Computed values

4H-SiC, Mg(Si)–Sc(Si), 4H structure, net charge -1, Cs-symmetric geometry; r²SCAN (remark: the ground state's spin is unsure); average distance between the defect Mg atom and 4 neighboring C atoms 2.076 Å; net integrated spin magnetization 2 Bohr magnetons